DFT results

When neutral antisite Mg on the Mn sublattice (Mg_Mn) in trigonal Mg3MnN3 [P3] (42-atom cell, from the pure elements) is calculated with DFT-PBEsol, the E_form is 1.07 eV.
When neutral antisite vanadium on the Ta sublattice (next to 3 Ta, 1 Ti and 12 V) in trigonal TiTa3V8 [P3m1] (36-atom cell, from the pure elements) is calculated with PET-OMat-S (machine-learned potential), the E_form is 0.77 eV.